1. substitutional nitrogen impurity (N_O) in an amorphous oxide of Ga and Zn in the atomic ratio 1:1, mean over sites: HSE06 (remark: a learned potential made the glass; not checked against measurements, and a related check on crystals missed) transition level above valence band (+1/-1) 1.52 eV
2. adsorbed SiFI2 on the silicon-terminated (210) surface of HfSi (indexed with b < c < a): RPBE//rev-vdW-DF2 (remark: the same calculation in rev-vdW-DF2 missed its lab check) formation energy (against HF(g), SiH4(g), HI(g) and H2(g)) -3.52 eV
3. an extra Ru atom in amorphous As2Se3, charge 0, mean over cells' lowest sites: DD-PBE0 on r2SCAN geometries (remark: not checked against measurements; a learned potential made the glass; the guest binds to a flaw of the glass in some cells) solution energy (against a free Ru atom) -6.31 eV
4. gaseous Te(NHMe)(NEtMe), name: (ethylmethylamido)(methylamido)tellurium: r2SCAN-D4//ωB97X-D3(BJ) (remark: not checked against measurements; the ion is at best metastable) adiabatic ionization energy 6.78 eV